Simulation summary

Formula, Space group, System, Functional, Result, experiment
ordered PbS0.5Se0.5, P3m1, -, PET-OMAD-S (machine-learned potential), lowest q = 0 optical phonon frequency ν_opt (minus sign if imaginary) 31.29 cm-1, -
cubic strontium stannate, Pm-3m, -, PBE, lowest q = 0 optical phonon frequency ν_opt (minus sign if imaginary) 44.87 cm-1, -
hafnium silicate (HfSiO4), P-6m2, -1% biaxial strain in the (10-10) plane, r2SCAN, lowest q = 0 optical phonon frequency ν_opt (minus sign if imaginary) -59.23 cm-1; average ε∞ 2.162; zero-frequency electronic refractive index (directional average) 1.470, unstrained HfSiO4 (phase not stated): electronic permittivity 3.8
cadmium tin nitride (CdSnN2), P-4m2, -, PBE+D3, lowest q = 0 optical phonon frequency ν_opt (minus sign if imaginary) 94.95 cm-1, -